We ran PBEsol+D3 on AuAgCl6 (P312) and found that its computed bandgap is 0.37 eV.
When MgTcF6 (R-3) (at 10 GPa) is calculated with r2SCAN (remark: doubtful: the average over energy may be far from the value at the Fermi level itself, and can even change the other way), the density of states N(E) averaged over approximately E_F ± 0.2 eV is 1.890 states/eV per atom.
We ran MGGAC on Mn2CoSi (I4/mmm) (remark: doubtful) and found that its net magnetization is 0.75 μB per atom.
When cadmium hexafluorozirconate (P-31c) ((0001) in-plane biaxial strain of -1.5%) is calculated with PET-MAD-S 1.6 (machine-learned potential), the strain energy is 0.631 meV per atom and the average in-plane stress (tensile positive) is -0.450 GPa.